First-principles data

* ErTb2N3 [P-3m1, No. 164]: HSE06 (remark: 4f levels left out) computed direct band gap 1.25 eV
* ScMnNa2Te4 [P2/m, No. 10]: r2SCAN+rVV10 N(EF) with SOC 0.30 per eV per atom
* Ti4Cu3BaO12 [Im-3, No. 204]: r²SCAN modulus of rigidity 119 GPa, Young's modulus (Y) 303 GPa, transverse contraction ratio 0.27, crystallographic density Dx 5.64 g/cm^3, bulk modulus of elasticity 220 GPa, elastic anisotropy (universal index) 0.07
* ZrPr3K3S8 [R-3m, No. 166]: r2SCAN+rVV10 (remark: 4f levels left out) energy above the convex hull 30 meV/atom, crystallographic density Dx 3.43 g/cm^3
* IrFe2Sr3O9 [C2/m, No. 12], iridium-193 Mössbauer spectra: r²SCAN Ir isomer shift relative to Ir metal 0.69 mm/s
* Ir2NiFe [P4/mmm, No. 123]: r²SCAN abs(m_spin) on Fe (SOC) 3.21 Bohr magnetons
* Nb3InLiCl9 [P-1, No. 2]: HSE06 computed bandgap 1.4 eV
* ZnAg4Sr2 [P2_1/m, No. 11]: r²SCAN EFG tensor eigenvalue Vzz for Zn -1.82 ×10²¹ V/m², electric field gradient asymmetry η at the zinc nucleus 0.44, unsigned quadrupole coupling constant (QCC) of Zn 5.38 MHz, highest NQR transition frequency for Zn 1.56 MHz